Computed values

Formula, Symmetry, Case, Functional, Remark, Result
"GaN(10-10) with 6.1 × 10¹⁴ OH cm⁻² replaced by Cl, starting from one OH per top Ga and one H per top N", -, in-plane supercell area: 0.99 nm2, r2SCAN+rVV10, -, "pre-modification mean Bader charge of surface Ga that becomes bonded to 1 added Cl 1.75 e; average Bader charge on surface Ga atoms with 1 added Cl, after surface modification 1.67 e; mean Ga–N back-bond length before modification, for back bonds that stay intact, surface Ga bonded to 1 of the added Cl 1.946 angstrom; mean bond distance from surface Ga carrying 1 added Cl to its back-bonded N neighbours, intact bonds, after modification 1.945 angstrom"
"initially bare Si(100), with buckled dimers (p(2×2)), then modified (added HCl: 6.8 per nm²)", -, "recoil ejection of Si2HCl3 from the surface, kick along the outward normal to the group Si2HCl3 as a whole, which has 2 Si-Si bonds to the surface and whose Si lies 3.16 Å below the highest atom, 1.18 nm² cell at 0 K", r²SCAN, -, mean d_Si-Si to the surface prior to the kick 2.36 angstrom; initial Si-H bond length within the group 1.50 angstrom; Si-Si bond length within the group (before the kick) 2.34 Å; mean d_Si-Cl within the group before the kick 2.04 angstrom; net charge of the group from Bader analysis before the impulse -0.10 e
Hf2Si2O5N2 (amorphous), -, "reaction Hf-O + NH3 → Hf-NH2 + H-O of one molecule with one Hf-O bond, for one 2.24 Å bond chosen for a low-energy transition state, attacked Hf bonded to 6 O, leaving O bonded to 1 Si and 2 Hf at 98° and 142° to that bond", r2SCAN+rVV10, "barely checked against measurements; a learned potential made the glass; other bonds change too; probably about 0.2 eV too low, to judge by coupled cluster on molecules; the search is unsure in glasses with a metal; includes a lasting rearrangement of the glass", barrier height ΔE‡ relative to the infinitely separated molecule and glass -0.35 eV
F⁻-induced Ge–O bond scission in the GeO2 model cluster Ge(OH)3-OGe(OH)3 in water, -, "6 additional explicit H₂O, etchant at 1 mol L⁻¹, alternative pathway (associative) rather than the lowest found", ωB97M-V/C-PCM//B3LYP-D4, this method missed its lab check, activation free energy at 25 °C (largest rise from the reactants or any earlier minimum) 68.8 kJ mol⁻¹
cubic AlRh, Pm-3m, "P at a vacancy trap on the Al sublattice, P with 8 Rh and 6 Al neighbors", r²SCAN, -, shortest phosphorus-rhodium distance 2.51 angstrom; shortest phosphorus-aluminum distance 3.04 angstrom; P offset from the closest perfect-lattice Al position (a vacancy) 0.00 angstrom
MoSi2 growth on Si-terminated h-MoSi2(10-11) by thermal ALD with sequential MoF6 and SiH3N(CH3)2 pulses, -, "doses: 10 Pa for 2 s then 100 Pa for 10 s, with 5 s purges", a mean-field microkinetic model on RPBE//rev-vdW-DF2 (worse than guessing on published processes), "this model missed its lab check; saturation is unsure, as dense layers rebuild the surface; no growth of MoSi2; that may be false, as this functional puts deposition too far uphill", net growth per cycle of molybdenum at a deposition temperature of 100 °C 0.00 atoms/nm²; net growth per cycle of silicon at a deposition temperature of 100 °C 0.00 atoms/nm²; net growth per cycle of molybdenum at a deposition temperature of 200 °C 0.00 atoms/nm²; net growth per cycle of silicon at a deposition temperature of 200 °C 0.00 atoms/nm²; net growth per cycle of molybdenum at a deposition temperature of 300 °C 0.00 atoms/nm²; net growth per cycle of silicon at a deposition temperature of 300 °C 0.00 atoms/nm²
reaction of SiF3(CH2SiH3) with S(O)2(OH)(OOH) in water to give SiF3(OCH2SiH3) and H2SO4, -, "undissociated solutes at 1 mol L⁻¹ in pure water, no explicit solvent molecules", ωB97M-V/SMD//B3LYP-D4, checked against only a few measurements, free-energy change ΔG from reactants to products at 25 °C -312.5 kJ mol⁻¹; electronic reaction energy -316.9 kJ mol⁻¹
fluorinated hexagonal wurtzite (P6_3mc) ZnO(10-10) with 11.9 F/nm², -, "ligand transfer F* + CH3COCl → Cl* + CH3COF, which hands Cl to a top Zn atom (originally bonded to 4 F and 1 O), in-plane supercell area: 1.34 nm2", rev-vdW-DF2//r2SCAN+rVV10, "not checked against measurements; the surface is metastable, as it has a lower form", "energy of the most stable bound state found, relative to the separated reactants -1.15 eV; reaction energy from the strongest-bound state located to the separated products 0.52 eV"
amorphous In-Zn mixed oxide with a molar In-to-Zn ratio of 1:1, -, "In atom (bonded to 6 O and 1 H; to 6 O without the defect; 2.04 Å from the defect) at interstitial H (charge -1; as H on metal; nearest metals Zn at 1.6 Å, In at 2.0 Å, In at 2.7 Å, Zn at 2.7 Å and Zn at 2.8 Å)", HSE06 on r2SCAN geometries, "such values missed their lab check, which had only other elements; a learned potential made the glass; usually not the lowest form at this charge; includes a lasting rearrangement of the glass", ¹¹⁵In quadrupolar coupling constant C_Q -117 MHz
β-PbF2(111), -, "reaction Pb(C2H5)* + F* + C2H6(g) → Pb(C2H5)2* + HF(g) at a top Pb atom (originally bonded to 7 F), 1.35 nm² cell", rev-vdW-DF2//r2SCAN+rVV10, not checked against measurements; a state may be metastable; includes a rearrangement of the surface; may include a rearrangement of the surface, energy change on ligand uptake 2.04 eV
"H_i defect in amorphous In-Zn oxide, cation ratio In:Zn = 1:2", -, "mean across samples, EF at CBM, reservoir ½H2", HSE06 (relaxed in HSE06), "a learned potential made the glass; the activation energy is too high, to judge by measurements", "E_form,min + E_mig (long-range), charge +1 0.00 eV"
"CHNH2* → CNH2* + H*, Al/Cu-terminated θ-CuAl2(101)", -, -, rev-vdW-DF2, -, "C-H separation at the saddle point for the dissociating bond 1.62 angstrom; magnitude of the TS imaginary frequency with the slab atoms held fixed 554 cm-1; Q_ads^TS (Bader, net) -1.28 e; ZPE(TS) − ZPE(reactant state) -0.18 eV"
amorphous In-Zn mixed oxide with a molar In-to-Zn ratio of 1:3, -, "Zn atom (with a share of the trapped electrons; neighbours O at 1.90 and 2.05 Å; nearest metal Zn at 2.45 Å; 1.75 Å from the defect) at an O vacancy (charge 0; the missing O was bonded to 1 In and 3 Zn; nearest metals Zn at 1.8 Å, Zn at 1.9 Å, In at 2.2 Å, Zn at 2.8 Å and Zn at 3.4 Å)", r²SCAN, not checked against measurements; a learned potential made the glass; with the core hole its sign may differ, "initial-state chemical shift of the Zn 1s binding energy from its mean in the defect-free film 1.23 eV; Zn 1s BE shift (initial state only, same atom, defective minus pristine) 0.84 eV"
wurtzite AlN, P63mc, "nitrogen–aluminum divacancy (Va_N–Va_Al), overall spin moment 1 μB when the defect charge is -1, 0 μB when it is -2", HISS + one-dimensional multiphonon theory with HSE06 coupling, "a lower electronic state was found; from an extrapolated curve; other routes probably dominate; such values missed their lab check badly, and real capture can be far faster", "hole capture cross-section σp at 300 K via direct multiphonon emission, defect charge q = -2 before capture 1.7e-20 cm²"
α-cristobalite SiO2(101) surface with 4.9 single silanol groups per nm², -, "band of the umbrella of CH3 bonded to Si (3 modes per cell) at the reacting site after the step Hf-O-H* + SiMe3(NMe2) → Hf-O-SiMe3* + HNMe2 (earlier: HfCl4 binds at O-H and loses Cl as HCl, then H2O replaces the grafted group's Cl with OH, releasing HCl (three times)), slab model with a cell area of 1.6 nm²", rev-vdW-DF2, not checked against measurements; another conformer than in r2SCAN+rVV10; the product may have lower forms, surface-normal component of the infrared intensity per cell 40 km/mol
"MoOF4 + SiHCl3 → MoO(SiCl3)F3 + HF (silylation, gas phase)", -, -, ωB97M-V//ωB97X-D3(BJ), not checked against measurements, molar reaction enthalpy ΔrH at T = 298 K 94.2 kJ mol⁻¹; reaction Gibbs energy ΔrG at 100 °C and 1 bar 98.1 kJ mol⁻¹; reaction Gibbs energy ΔrG at 200 °C and 1 bar 99.9 kJ mol⁻¹; reaction Gibbs energy ΔrG at 300 °C and 1 bar 101.6 kJ mol⁻¹; reaction Gibbs energy ΔrG at 400 °C and 1 bar 103.3 kJ mol⁻¹
hexagonal MoP, P-6m2, vanadium interstitial migration, optB86b-vdW on r2SCAN geometries, not checked against measurements, "Em along [001] 0.81 eV; activation energy for migration in three dimensions 1.59 eV; transition-state solution energy of V, highest saddle, vs. elemental bulk V 5.77 eV"
the reaction Ru(Me-amd)2(CO)2* → Ru(CH3NC(CH3)NCH2)(Me-amd)(CO)2* + H* on Ru(0001) precovered with 3.8 NH per nm², -, "1.59 nm² cell, Me-amd: N,N'-dimethylacetamidinate", rev-vdW-DF2, -, "C-H separation at the saddle point for the dissociating bond 1.48 angstrom; magnitude of the TS imaginary frequency with the slab atoms held fixed 881 cm-1; Q_ads^TS (Bader, net) -1.14 e; ZPE(TS) − ZPE(reactant state) -0.13 eV"
InN (P63mc) with C on 1.39% of the In sites (4.5×10²⁰ cm⁻³), -, "periodic array of neutral dopants, at the undoped r2SCAN lattice, site symmetry m, no spin-orbit coupling", LAK on r2SCAN geometries, not checked against measurements, impurity scattering potential for electrons (rms matrix element times cell volume) at q = 0.37 Å⁻¹ and 0.90 eV from the conduction band edge 5 eV Å³
"elementary step SiHF* → SiH* + F* on the Si-terminated ZrSi2(021) surface, axes c < a < b", -, -, harmonic transition-state theory on optB88-vdW//rev-vdW-DF2, "the same calculation in rev-vdW-DF2 missed its lab check on barriers; the barrier may be too low, as DFT didn't follow the whole path", "log10 of the rate constant of the forward reaction in s⁻¹ at 200 °C 6.9; log10 of the rate constant of the forward reaction in s⁻¹ at 300 °C 7.9; log10 of the rate constant of the forward reaction in s⁻¹ at 400 °C 8.6; log10 of the reverse rate constant in s⁻¹ at 300 °C, per site at unit coverages 5.0"
a C dangling bond (backed by three Si) with added S near the interface of SiO2 on the polar faces of 4H-SiC, -, "0.9 Å into the 4H-SiC from interface 2, the C face, (000-1), of 4H-SiC against SiO2", HSE06, one site in one model; a lower structure may be missing; its depth differs with its charge; this method missed its lab check, +1/0 trap level above the valence band edge of 4H-SiC 0.59 eV; 0/-1 trap level above the valence band edge of 4H-SiC 2.11 eV
complex between the products Rh(CH2CHCH2)2(PH2) and CH3CHCH2 of the gas-phase Rh(CH2CHCH2)3 + PH3 protolysis, -, multiplicity = 1, PBE0-D3(BJ)//ωB97X-D3(BJ), not checked against measurements, enthalpy relative to the separated reactants at 298 K -52.5 kJ mol⁻¹
cubic BAs, F-43m, Li on B's site, r²SCAN, -, Li–B nearest-neighbour bond length for charge 0 2.19 angstrom; off-center displacement of Li (charge state 0) 1.79 angstrom
orthorhombic Hf0.5Zr0.5O2 between TiN(111) electrodes, -, Zr atom (bonded to 1 H at 2.05 Å and 6 O at 2.13 to 2.40 Å; bonded to the added H; 2.5 Å into the orthorhombic Hf0.5Zr0.5O2 from the electrode's outer plane that the polarization points towards) at interstitial H (1.8 Å into the orthorhombic Hf0.5Zr0.5O2 from the electrode's outer plane that the polarization points towards) in a stack, r2SCAN ΔSCF, "atoms' shifts narrowly missed their lab check; one small model of the interface; the stack's own moments are left out; without the defect, a final state screened by an electron from the metal, up to 1 eV under the poorly screened one; a final state screened by an electron from the metal, up to 1 eV under the poorly screened one", Zr 3d CLS vs. the same atom with the defect absent 0.39 eV
a-In–Ga–Zn–O with cation ratio In:Ga:Zn = 1:1:2, -, interstitial H (charge -1; with two electrons trapped on metals), r²SCAN, "not checked against measurements; a learned potential made the glass; without the cell's charged background, about 0.2 eV higher per unit of positive charge; with the core hole its sign may differ; most sites may ionize in a larger cell; some sites aren't minima in HSE06; most sites include a lasting rearrangement of the glass; most sites are probably less stable than at charge +1", "ΔBE(O 1s) (initial state, with defect minus without for the same atoms, mean over non-OH O at r ≤ 4 Å from the defect, 33-site average) -0.05 eV; initial-state O 1s ⟨EB(with defect) − EB(without defect)⟩ over the same non-OH O atoms within 4 Å of the defect (minimum of 33 sites) -0.27 eV; defect-induced change in the average initial-state 1s binding energy of the same non-hydroxyl oxygen atoms within 4 Å of the defect (maximum across 33 sites) 0.14 eV"
the gas-phase ligand exchange NbBr5 + BCl3 → NbBr4Cl + BBrCl2, -, -, transition-state theory with Eckart tunneling on ωB97M-V//ωB97X-D3(BJ), not checked against measurements, log10 of the ratio of reaction rate to collision rate at 100 °C in the high-pressure limit -7.5; log10 of the ratio of reaction rate to collision rate at 200 °C in the high-pressure limit -7.1; log10 of the ratio of reaction rate to collision rate at 300 °C in the high-pressure limit -6.8; log10 of the ratio of reaction rate to collision rate at 400 °C in the high-pressure limit -6.6
a-HfO2 (6.7 F/nm²), -, "surface Hf atom (bonded to 5 O and F, and to Cl of the adsorbate; 3.4 Å below the adsorbate-free surface's top heavy atom) beside reacted Si2Cl6 (split into Cl5FSi2 (with F from the slab, on Hf) and Cl (on Hf)), coverage = 0.84/nm2", PBEsol ΔSCF on r2SCAN+rVV10 geometries, "its lab check passed, but had no case like this; one small patch, and a learned potential made the glass; the surface is metastable, as it has a lower form; other products may be lower; less sure for a transition metal in a compound", binding energy offset of the hafnium 4f7/2 photoemission peak from the substrate's own peak 0.64 eV
the reaction SiH2OC(CH3)(CHC(CH3)(O))* → SiHOC(CH3)(CHC(CH3)(O))* + H* on Rh(100), -, -, harmonic transition-state theory on RPBE//rev-vdW-DF2, -, "log10 of the rate constant of the forward reaction in s⁻¹ at 200 °C 10.7; log10 of the rate constant of the forward reaction in s⁻¹ at 300 °C 11.2; log10 of the rate constant of the forward reaction in s⁻¹ at 400 °C 11.5; log10 of the reverse rate constant in s⁻¹ at 300 °C, per site at unit coverages 2.9"
zincblende SiGe, -, "Ag atom occupying a Si lattice site (Ag_Si), an ordered alloy, charge -1, spin 1, about C3v symmetry, nucleus: Ge with 3 Si at 2.36 to 2.37 Å and 1 Ag at 2.44 Å, 2.44 Å from the atom with the most spin", HSE06, the ground state is unsure, Voronoi spin population of the atom 0.009 electrons; net s-electron spin within the atom's projector augmented-wave sphere -0.004 electrons; p-orbital spin population in the atom's PAW sphere -0.001 electrons; d-orbital spin population in the atom's PAW sphere 0.005 electrons
cubic GaAs, -, "Ga–As defect pair (Ga_As–As_Ga), charge -1, spin 1/2, about C3v symmetry, nucleus: As with 3 Ga at 2.46 Å and 1 As at 2.52 Å, with the most spin, mean of 3 alike", HSE06, this charge is never the stable one; the isotropic part lacks core polarization; in a test radical the isotropic part was over 25% off the all-electron value, A_iso(⁷⁵As) 270 MHz; ⁷⁵As anisotropic hyperfine constant b (A∥ = a + 2b) 45.8 MHz
a single W adatom on one layer of pseudomorphic Mo on Ta(110), -, -, PBEsol, not checked against measurements; the added element's arrangement is assumed, "lowest hopping diffusion barrier 0.783 eV; adatom–surface atom exchange barrier, Eex 1.055 eV"
rhombohedral AlLaO3, R-3c, "interstitial Mn atom (Mn_i), in the lowest-energy configuration along its migration path", HSE06, "rough, as the host's stress is far from linear; a rival form or path lies close; the supercell may bias an open shell's anisotropy; not checked against measurements", "lowest principal value of the force dipole tensor at defect charge q = +2, Fermi level at the top of the valence band (positive when it dilates the crystal) 14.8 eV; middle eigenvalue of the elastic dipole tensor, charge state +2, EF at the valence band maximum (positive for lattice expansion) 18.4 eV; largest elastic dipole eigenvalue at charge +2, Fermi energy at the valence-band maximum (positive if the lattice expands) 36.6 eV"